First-principles data

formula & space group & case & functional & remark & result \\
\hline
trigonal O2 Ti1 & P3121 & neutral Ti vacancy defect, 27-atom supercell & PBE0 & - & calculated E_gap (HOMO-LUMO) 1.756 eV; net spin magnetic moment per cell 2 μB; largest single-site spin moment (m_max) 0.363 μB \\
orthorhombic ordered In0.5Ga0.5P0.75Sb0.25 & Amm2 & Si replacing P (site 1 of 2), 16.7% Si substitution & DFT (PBE) & - & calculated E_gap (HOMO-LUMO) 0.000 eV \\
monoclinic Bi1 Sb3 Se3 Te3 & Cm & - & DFT-LDA & - & calculated E_gap (HOMO-LUMO) 0.134 eV \\
SnGe3 & P3m1 & - & HSE06 hybrid DFT & doubtful: the step to a band edge, which was taken from another method's bands, may not hold here & calculated E_gap (HOMO-LUMO) 0.000 eV \\
La4BiSb3 & Pm-3m & neutral La vacancy (next to 2 Bi and 4 Sb), 32-atom cell & DFT (PBEsol) & - & calculated E_gap (HOMO-LUMO) 0.000 eV \\
kesterite-type Cu2ZnSnS4 & - & Ga replacing Sn, 1 of 4 replaced & WC & - & calculated E_gap (HOMO-LUMO) 0.000 eV \\
triclinic ordered Cd0.5Hg0.25Zn0.25Se & P1 & - & DFT (PBE) & - & calculated E_gap (HOMO-LUMO) 0.102 eV \\
ScIn3N4 & Pm-3m & - & DFT (PBE) & - & calculated E_gap (HOMO-LUMO) 0.000 eV \\
orthorhombic K2 Nb1 O6 Sb1 & Pmm2 & neutral Sb vacancy defect, 40-atom supercell & DFT-LDA & - & calculated E_gap (HOMO-LUMO) 0.000 eV \\
Na2LiSc3S6 & P2/m & Zr substituting for Sc (site 1 of 2), 1 in 6 & DFT (PBE) & - & calculated E_gap (HOMO-LUMO) 0.000 eV \\
triclinic Al1 Ga3 In2 Sb6 & P1 & - & DFT (PBE) & - & calculated E_gap (HOMO-LUMO) 0.020 eV \\
rhombohedral C4 Si1 & R3m & B replacing C (site 8 of 8), 1 of 32 replaced & DFT (PBEsol) & - & calculated E_gap (HOMO-LUMO) 0.000 eV \\